Simulation summary

Calculations on tetragonal SrSiP (No. 129) with r2SCAN yield a lowest ω_opt(Γ) (< 0 if imaginary) of -94.28 cm-1.